DFT results

1. HfSnS2Se2 (Pm): PBE+D3(BJ) V/N 24 A^3/atom
2. (11-20)-oriented AgAl surface (P-6m2), 7.3 Å thin film: DFT-PBE (remark: doubtful: it includes the strain energy of another functional's geometry) surface energy 0.8 J/m2